Computed values

LDA gives lead at the aluminum position (next to 9 Al and 3 Ga) in Ag3Ga2Al6 [R-3m, No. 166] (substitution level 1/24) (remark: doubtful) an electronic DOS in a window of about ±0.4 eV centered on the Fermi energy of 0.333 states/eV per atom.